{"formula": "TaSi2 (tantalum disilicide)", "sg": "P6222, #180", "case": "vacancy-mediated migration of Mn, on Ta's site, paired with a vacancy of Ta", "xc": "RPBE on r2SCAN geometries", "μ(Mn) in the lowest-energy state [μB]": 0.0}